{"compound": "A-type La2O3", "system": "hafnium substituting for lanthanum adjacent to a vacant lanthanum site, charge-state-specific ground-state geometry", "method": "hybrid DFT (HSE06)", "remark": "not checked against measurements", "lowest principal value of the elastic dipole (positive if it expands the crystal) (charge 0) [eV]": 2.5, "middle principal value of the elastic dipole (positive if it expands the crystal) (charge 0) [eV]": 6.5, "highest principal value of the elastic dipole (positive if it expands the crystal) (charge 0) [eV]": 8.9}
{"compound": "AbC BaC-stacked HfSSe on SnS2, with HfSSe ordered Se-Hf-S from the bottom", "system": "bottom-up stacking notation, uppercase anions, strained into a commensurate 1×1 cell", "method": "optB86b-vdW", "remark": "not checked against measurements; sensitive to the choice of valence shells", "energy relative to AbC AcB stacking [meV per unit cell]": -7.80, "interlayer spacing between the facing atomic planes [Å]": 3.014}
{"compound": "adsorbed Re 6-mer on clean rutile-type TiO2(110)", "system": "lowest-energy structure found, unreacted with the surface", "method": "rev-vdW-DF2", "remark": "the same calculation in r2SCAN+rVV10 missed its lab check; a cluster changed between flat and heaped in this method; depends on the slab's thickness", "energy per atom relative to the bulk metal [eV]": 2.49, "binding energy per atom against free atoms (positive if bound) [eV]": 5.59, "energy to split into adsorbed clusters of 3 and 3 atoms [eV]": 3.65}
{"compound": "Si2H6 adsorbed on Si-terminated NbSi2(10-12) precovered with 16.3 F per nm²", "system": "1.53 nm² cell", "method": "rev-vdW-DF2", "remark": "the surface itself rearranges; it may split as it lands; the layer has a lower arrangement that the search missed; may include a further rebuilding of the surface", "net Bader charge on the adsorbate [e]": 0.04, "work function change on adsorption [eV]": -0.03, "highest harmonic wavenumber of the adsorbate [cm-1]": 2168}
{"compound": "bare amorphous Al2O3", "system": "C atom (in CH3; bonded to 3 H, and to Al of the surface) of reacted GaMe3 (split into C2H6Ga (on O) and CH3 (on Al)), coverage 0.90 per nm²", "method": "r2SCAN ΔSCF on r2SCAN+rVV10 geometries", "remark": "its lab check passed, but had no case like this; one small patch, and a learned potential made the glass; other products may be lower", "core-level C 1s binding energy (from the vacuum level of the adsorbate-free surface, calibrated to one measured line) [eV]": 288.79}
{"compound": "Al", "space_group": "No. 225", "system": "iridium diffusing by the vacancy mechanism, Al-site substitutional–vacancy pair, vacancy also on the Al site", "method": "RPBE on r2SCAN geometries", "remark": "the same calculation in r2SCAN missed its lab check on differences between solutes", "activation energy of diffusion with equilibrium vacancies [eV]": 1.95, "activation energy of diffusion at a fixed vacancy concentration [eV]": 1.41}
{"compound": "HfO2 on InGa3Zn2O8 (both amorphous)", "system": "Hf atom (bonded to 6 O at 2.04 to 2.24 Å; 3.4 Å from the defect's centre; at the interface) at an O vacancy with added N (charge +3; spin moment 2 μB; 0.1 Å into the amorphous HfO2 from the interface) in a stack", "method": "hybrid DFT (HSE06)", "remark": "one small model of the interface; includes a wider rearrangement of the stack; atoms move off their sites", "intrinsic-atomic-orbital (IAO) charge of Hf (ground state) [e]": 1.60}
{"compound": "the reaction PF3* → PF2* + F* on Ni/Si-terminated NiSi(010) (axes b < a < c)", "method": "r2SCAN+rVV10//rev-vdW-DF2", "remark": "the same calculation in rev-vdW-DF2 missed its lab check", "activation barrier from the adsorbed reactant [eV]": 0.51, "energy of the transition state relative to the gas-phase reactant [eV]": -0.82}
{"compound": "reaction Ti(N(CH3)2)2Cl2* → Ti(CH3NCH2)(N(CH3)2)Cl2* + H* on Si-terminated C54-TiSi2(111) precovered with 5.1 I per nm²", "system": "slab area 1.36 × 10⁻¹⁴ cm² per cell", "method": "RPBE//rev-vdW-DF2", "remark": "the reactant is unbound in this method, so this means little", "activation barrier from the adsorbed reactant [eV]": 1.17}
{"compound": "Si(110) surface with each topmost Si atom bonded to one H atom", "system": "etch step F(g) → F (on the site's neighbour Si), with the surface's Si-Si (the named bond) parted (the first reaction of F• near the Si-Si chain bond of (*Si)(*SiH)SiF2; once the site has reacted with 1 HF), simulation box with 1.25 nm² in-plane area", "method": "rev-vdW-DF2//r2SCAN+rVV10", "remark": "not checked against measurements", "reaction energy (from the separated reactants to the product) [eV]": -3.49}
{"compound": "a-Si3N4 with coverages of 4.3 nm⁻² for F and 4.3 nm⁻² for NH", "system": "etch step (*N)2(*NH)SiF + HF(g) + H2O(g) → (*N)2SiF2···*NH2 + H2O(g) (HF adding across the Si-N back bond (to *NH), with H2O as the proton's relay), Si with F at 1.59 Å and N at 1.69, 1.80 and 1.84 Å in the initial state, 1.16 nm² per cell", "method": "HSE06-D3(BJ)//r2SCAN+rVV10", "remark": "not checked against measurements; one patch of a glass that a learned potential made; one site of one small amorphous model; the surface is metastable, as it has a lower form", "co-adsorption energy of both molecules before reaction (negative if bound) [eV]": -1.27}
{"compound": "structurally distorted (100)-oriented cubic TaN with a bare surface", "system": "N atom (bonded to 2 C and Si, and to Ta of the surface; one of 2 alike) of intact adsorbed SiH2(NEt2)2, surface concentration Γ = 0.65 nm⁻²", "method": "PBEsol ΔSCF on r2SCAN+rVV10 geometries", "remark": "not checked against measurements; the thin slab distorts; the surface is metastable, as it has a lower form; the slab is probably too thin, so it may be 0.4 eV off; the hole is probably overscreened in this small cell", "core-level N 1s binding-energy shift (relative to N bonded to 2 C and Si in gaseous SiH2(NEt2)2, after adding the adsorbate-free surface's work function) [eV]": -0.29}
{"compound": "Ag", "space_group": "No. 225", "system": "Zr replacing Ag at the coherent twin interface with (111) twin plane", "method": "r2SCAN (VASP)", "remark": "not checked against measurements", "segregation energy (on the site nearest the fault plane, negative if bound) [eV]": 0.030, "segregation energy (on the lowest site near the fault, negative if bound) [eV]": -0.003}
{"compound": "ordered Ga0.875Al0.125As", "space_group": "No. 216", "system": "interstitial fluorine, ordered alloy, elemental reference states for all atomic chemical potentials", "method": "rev-vdW-DF2 with HSE06 band edges", "remark": "a lower state may be missing; not checked against measurements", "formation energy with Fermi level in mid gap [eV]": -2.77, "most stable charge with Fermi level in mid gap [e]": -1}
{"compound": "reaction Sc(MeCp)3* + H* → Sc(MeCp)2* + MeCpH* on Sc/Si-terminated ScSi(010) (axes c < a < b)", "system": "MeCpH: 1-methylcyclopentadiene", "method": "harmonic transition-state theory on r2SCAN+rVV10//rev-vdW-DF2", "remark": "the same calculation in rev-vdW-DF2 missed its lab check on barriers; the saddle is only one stage's, and another may be higher; DFT didn't follow the whole path", "log10 of the backward rate constant in s⁻¹ (300 °C, per site at unit coverages)": -0.3}
{"compound": "TaN(001)–amorphous HfO2–TaN(001) junction with O added at an areal density of 4.8 nm⁻²", "system": "N vacancy (0.3 Å outside the electrode's outer plane; nearest its centre are O at 1.1 Å, Ta at 2.0 Å and Ta at 2.1 Å) in a stack", "method": "PBEsol on r2SCAN geometries", "remark": "atoms' shifts narrowly missed their lab check; one small model of the interface; the stack has a lower, rebuilt form; includes a wider rearrangement of the stack; atoms move off their sites", "initial-state N 1s binding-energy shift caused by the defect (one atom 3.2 Å from the defect's centre, the lower in value of 2 sorts there) [eV]": -0.27, "initial-state N 1s binding-energy shift caused by the defect (one atom 3.2 Å from the defect's centre, the higher in value of 2 sorts there) [eV]": 0.06, "initial-state N 1s binding-energy shift caused by the defect (one atom 3.3 Å from the defect's centre) [eV]": -0.08, "initial-state N 1s binding-energy shift caused by the defect (mean over 2 atoms 3.4 Å from the defect's centre) [eV]": 0.03}
{"compound": "non-crystalline In–Ga–Zn oxide with [In]:[Ga]:[Zn] = 1:4:1", "system": "O atom (bonded to 1 In and 2 Ga; 3.49 Å from the defect) at interstitial H (charge +1; as a hydroxyl; nearest metals Zn at 2.4 Å, In at 2.7 Å, In at 2.8 Å, Zn at 2.9 Å and Ga at 3.2 Å)", "method": "DFT (r2SCAN)", "remark": "such values missed their lab check; a learned potential made the glass", "quadrupole coupling C_Q of ¹⁷O [MHz]": 4.89, "field-gradient asymmetry η": 0.67}
{"compound": "clean W(110)", "system": "C atom (bonded to 2 H and C, and to 3 W of the surface; one of 2 alike) of intact adsorbed (2,4-dimethylpentadienyl)(ethylcyclopentadienyl)ruthenium, surface concentration Γ = 0.88 nm⁻²", "method": "r2SCAN ΔSCF on r2SCAN+rVV10 geometries", "remark": "not checked against measurements; partly dissociated, with a bond stretched by over 18%", "core-level C 1s binding-energy shift (relative to C bonded to 2 H, C and Ru in gaseous Ru(EtCp)(dmpd), after adding the adsorbate-free surface's work function) [eV]": 0.36, "initial-state part of the C 1s shift (relative to C bonded to 2 H, C and Ru in gaseous Ru(EtCp)(dmpd), after adding the adsorbate-free surface's work function) [eV]": 2.71, "final-state (screening) part of the C 1s shift (relative to C bonded to 2 H, C and Ru in gaseous Ru(EtCp)(dmpd), after adding the adsorbate-free surface's work function) [eV]": -2.35}
{"compound": "MgO", "space_group": "Fm-3m", "system": "N on O's site, net spin 1 μB at charge +4 and 0 μB at charge +3", "method": "DFT (r2SCAN)", "remark": "it has rearranged away from the named sites; the spin is unsure; an unsure charge correction; one charge would lose its carrier to a band; this method missed its lab check", "transition level above valence band (+4/+3) [eV]": -0.61, "transition level below conduction band (+4/+3) [eV]": 6.30}
{"compound": "ligand redistribution NbF5(g) + SiCl(CH3)3(g) → NbClF4(g) + SiF(CH3)3(g)", "method": "transition-state theory with Eckart tunneling on ωB97M-V//ωB97X-D3(BJ)", "remark": "not checked against measurements", "log10 of the reaction probability per collision (100 °C, high-pressure limit)": -10.6, "log10 of the reaction probability per collision (200 °C, high-pressure limit)": -9.5, "log10 of the reaction probability per collision (300 °C, high-pressure limit)": -8.8, "log10 of the reaction probability per collision (400 °C, high-pressure limit)": -8.2}
{"compound": "atomic F on Si-terminated Mo3Si(110) with 14.8 F per nm² preadsorbed", "system": "slab area 1.35 × 10⁻¹⁴ cm² per cell", "method": "optB88-vdW//rev-vdW-DF2", "remark": "the same calculation in rev-vdW-DF2 missed its lab check on clean surfaces; the surface itself rearranges; the layer has a lower arrangement that the search missed; may include a further rebuilding of the surface", "adsorption energy (negative if bound) [eV]": -4.68}
{"compound": "the reaction Cu(hfac)(vtms)* → Cu(vtms)* + hfac* on Al-terminated θ-CuAl2(001) precovered with 1.6 hfac per nm²", "system": "1.83 nm² cell, hfac: hexafluoroacetylacetonate, vtms: vinyltrimethylsilane, SiC5H12", "method": "r2SCAN+rVV10//rev-vdW-DF2", "remark": "the same calculation in rev-vdW-DF2 missed its lab check on clean surfaces' barriers; the layer rearranges into a higher form than its reference, and a lower one may exist", "energy of the transition state relative to the gas-phase reactant [eV]": -1.79}
{"compound": "monoclinic ZrO2", "space_group": "P21/c", "system": "Ga on Zr's site next to interstitial F, charge -1, spin 1/2, about C1 symmetry, nucleus: Zr with 7 O at 2.09 to 2.29 Å and 1 F at 2.15 Å, 2.22 Å from the atom with the most spin", "method": "hybrid DFT (HSE06)", "remark": "this charge is never the stable one; the isotropic part lacks core polarization", "axial ⁹¹Zr hyperfine coupling b (A∥ = a + 2b) [MHz]": 0.76}
{"compound": "ordered Hf0.5Zr0.5O2", "space_group": "No. 7", "system": "silicon substituting for hafnium adjacent to tungsten substituting for hafnium, polar orthorhombic phase, Hf and Zr in alternate (001) planes, charge -1, spin 3/2, about C1 symmetry, nucleus: Zr with 7 O at 2.05 to 2.28 Å, 3.42 Å from the atom with the most spin", "method": "PBEsol on HSE06 geometries", "remark": "hardly checked against measurements for such a metal; the isotropic part lacks core polarization", "axial ⁹¹Zr hyperfine coupling b (A∥ = a + 2b) [MHz]": -0.32}
{"compound": "interstitial H near the interface of HfSiO4 on Si(001)", "system": "0.2 Å into the amorphous HfSiO4 from interface 2, the lower (001) face of Si against HfSiO4, bonded to 1 O at charge +1, bonded to 1 Si at charge -1", "method": "hybrid DFT (HSE06)", "remark": "one site in one model; shallow levels aren't counted; its depth differs with its charge", "stable charge with the Fermi level at the VBM of Si [e]": 1, "stable charge with the Fermi level at the CBM of Si [e]": -1}
{"compound": "the aqueous cleavage of the Si-N bond of SiF3-NHBH2 (a cluster model of SiBN) by F⁻", "system": "3 further explicit waters, etchant at 1 mol/L, associative path", "method": "r2SCAN-D4/SMD//B3LYP-D4", "remark": "this method missed its lab check; ωB97M-V's Si-N barriers are far below those from measured etch rates", "Gibbs energy barrier at 25 °C (largest rise from the reactants or any minimum reached first) [kJ/mol]": 61.9, "log10 of the Eyring rate per bond in s⁻¹ (25 °C, 1 mol/L of etchant)": 1.9}
{"compound": "amorphous InGaZnO4 (bare surface)", "system": "one impact of a neutral 35 eV Ar atom, normal impact, in-plane distance from the aim point 0.86 Å for O (depth 2.0 Å) and 1.02 Å for Zn (depth 2.0 Å), sample at 0 K, depths referenced to the topmost host atom, negative outward", "method": "r2SCAN molecular dynamics", "remark": "one trajectory, not a mean; a learned potential made the glass", "kinetic energy of the projectile (at 1 fs) [eV]": 35.04, "kinetic energy of the projectile (at 6 fs) [eV]": 35.06, "kinetic energy of the projectile (at 11 fs) [eV]": 34.78, "kinetic energy of the projectile (at 16.1 fs) [eV]": 32.06, "kinetic energy of the projectile (at 21.7 fs) [eV]": 17.86, "kinetic energy of the projectile (at 24.7 fs) [eV]": 8.06}
{"compound": "*Si2H6 + *F → *SiH3SiH2 + *HF on tetragonal MoSi2(112), Si-terminated, with 14.5 F/nm² preadsorbed", "system": "slab area 1.24 × 10⁻¹⁴ cm² per cell", "method": "harmonic transition-state theory on r2SCAN+rVV10//rev-vdW-DF2", "remark": "the same calculation in rev-vdW-DF2 missed its lab check on clean surfaces' barriers; the surface itself rearranges; the layer rearranges into a lower form than its reference; the layer has a lower arrangement that the search missed; the barrier may be too high, as the path starts above the reactants' lowest state; the layer rearranges into a higher form than its reference, and a lower one may exist; may include a further rebuilding of the surface", "log10 of the forward rate constant in s⁻¹ (200 °C, per site at unit coverages)": -17.9, "log10 of the forward rate constant in s⁻¹ (300 °C, per site at unit coverages)": -12.6, "log10 of the forward rate constant in s⁻¹ (400 °C, per site at unit coverages)": -8.9}
{"compound": "diamond-cubic Ge", "space_group": "Fd-3m", "system": "C on Ge's site next to C on Ge's site, net spin 1 μB at charge -1 and 0 μB at charge -2", "method": "HISS + one-dimensional multiphonon theory with HSE06 coupling", "remark": "the spin is unsure; the pair isn't bound at some charges; from an extrapolated curve; other routes probably dominate; such values missed their lab check badly, and real capture can be far faster", "direct multiphonon capture cross-section at 300 K (hole capture at charge -2) [cm²]": 4.6e-23}
{"compound": "InP", "system": "magnesium substituting for indium adjacent to selenium substituting for phosphorus, charge 0, atom: Se with 1 Mg at 2.63 Å and 3 In at 2.70 Å, part of the defect", "method": "PBEsol ΔSCF on r2SCAN geometries", "remark": "such values missed their lab check, which had only other elements; one k-point can split like atoms by about 0.3 eV", "core-level Se 3d binding-energy shift (relative to Se on P's site at charge +1) [eV]": -0.33}
{"compound": "surface obtained from the bare (111) face of bixbyite-structured Y2O3 by exchanging 0.5 O per nm² for 2 Br apiece", "system": "reaction O(surface) + Br2(g) → 2 Br(surface) + 1/2 O2(g), periodic surface cell, 1.94 nm² in area", "method": "rev-vdW-DF2//r2SCAN+rVV10", "remark": "not checked against measurements", "mean reaction energy (from zero up to this coverage) [eV]": -2.06}
{"compound": "ferroelectric orthorhombic HfO2", "system": "aluminum substituting for hafnium adjacent to fluorine substituting for oxygen, charge -1, spin 1/2, on the O site with 3 Hf at a mean 2.10 Å, about C1 symmetry, nucleus: F with 1 Al at 1.94 Å and 2 Hf at 2.40 to 2.47 Å, part of the defect, 2.47 Å from the atom with the most spin", "method": "PBEsol on HSE06 geometries", "remark": "this charge is never the stable one; the electron may be partly the host's own", "net spin on the atom (in its Voronoi cell) [electrons]": 0.059}